Mn atom at the [1-210]-axis symmetric tilt grain boundary on the (10-12) plane of hcp Ru, substituting for Ru 2.9 Å from the boundary plane, one solute atom per 0.69 nm² by r2SCAN meta-GGA (remark: this method missed its lab check) => energy of the segregated solute minus that of the solute on a substitutional site in bulk Ru -0.10 eV